Simulation summary

[r²SCAN] YAgSe2 in #12: formation energy from the elements = -1.43 eV per atom
[PET-OMAD-S (machine-learned potential)] HfZr3Al4 in #8: formation energy from the elements = -0.45 eV per atom
[PBEsol+D3(BJ)] La3Au3SbAs2H3 in #146 (remark: doubtful: it includes the strain energy of another functional's geometry): formation energy from the elements = -0.82 eV per atom
[LDA] HfSn4Se9Te in #156: formation energy from the elements = -0.49 eV per atom
[r2SCAN+SOC] VMo3N4 in #187: formation energy from the elements = -0.71 eV per atom
[rVV10] TlPF6 in #166: formation energy from the elements = -2.52 eV per atom
[GGA-PBEsol] Ti3Pb in #194: formation energy from the elements = -0.12 eV per atom
[r²SCAN] Cr6AlSi in #123 (remark: doubtful): formation energy from the elements = -0.09 eV per atom
[GGA-PBEsol] SrZnAsF in #129: formation energy from the elements = -1.91 eV per atom
[SevenNet-l3i5 (machine-learned potential)] K2Na2ThS4 in #12: formation energy from the elements = -1.51 eV per atom
[r2SCAN+D3(BJ)] LaAuS2 in Pnnm (remark: doubtful: it includes the strain energy of another functional's geometry): formation energy from the elements = -1.65 eV per atom
[RPA@r2SCAN] Ag2NiCu in #123: formation energy from the elements = 0.18 eV per atom
[GGA-PBEsol] Ta3Si2 in #127: formation energy from the elements = -0.62 eV per atom
[PET-MAD-S 1.6 (machine-learned potential)] InGa2AlN2As2 in #6: formation energy from the elements = -0.28 eV per atom
[r²SCAN] Ti3WAl4 in #12: formation energy from the elements = -0.36 eV per atom
[GGA-PBEsol] CdZn4SeTe4 in #160: formation energy from the elements = -0.42 eV per atom